Simulation summary

formula; case; theory; remark; ΔΔE_ads vs. clean surface (positive = weaker binding) [eV]
MoCl5 adsorbed on Mo(321) precovered with 16.2 B per nm²; 1.11 nm² cell; rev-vdW-DF2; "this method missed its lab check on clean surfaces; it may split as it lands; an adsorbed state may be short-lived; the search may have missed a lower arrangement of the layer; the clean surface was searched harder than the layer"; 2.79
CH3CH2OH adsorbed on Rh(111) precovered with hexafluoroacetylacetonate at 1.3 per nm²; 1.57 nm² cell, hfac: hexafluoroacetylacetonate; RPBE//rev-vdW-DF2; "the same calculation in rev-vdW-DF2 missed its lab check on clean surfaces; the clean surface's cell may differ in width"; -0.23